Simulation summary

At the GGA-PBE level, CrCoNi₂B₄ in No. 6 (+1.5% biaxial strain in the (001) plane) shows a computed band gap of 0.0 eV. At the HSEsol level, quartz-type germanium oxide shows a computed band gap of 5.0 eV. In the lab, it shows a band gap of 6.6 eV (hexagonal, quartz type). According to LDA, ordered Mo₀.₇₅W₀.₂₅S₂ in No. 44 (+1.5% biaxial strain in the (010) plane) has a computed smallest direct gap of 1.292 eV. At the LDA level, TiMoRu₂Si₂ in No. 26 (on the lattice of TiMoCo2Si2) shows a density of states within about 0.4 eV of the Fermi level of 0.706 states/eV per atom.